AgCuO2 (P21/c) | DFT-r2SCAN | ρ_calc: 7.30 g/cm3 | energy above the lowest-energy combination of other phases: 25 meV/atom | cohesive energy: 3.60 eV per atom
Mn3FeSnSb3 (C2/c) | DFT-r2SCAN | site magnetic moment (max.): 3.84 Bohr magnetons | magnetic polarization J: 0.94 T | magnitude of the spin polarisation P at the Fermi energy: 9 % | ferromagnetic stabilization energy relative to the lowest competing magnetic order: 44 meV per magnetic atom